Calculations on NiCu$_{3}$O$_{6}$ (space group Cmmm) with MS0 yield a mean density of states in a window of roughly ±0.2 eV centred on E$_{F}$ of 0.205 states/eV per atom, a spin polarization ratio near the Fermi energy of -16.90 % and a largest atomic spin magnetic moment of 0.990 μ_B.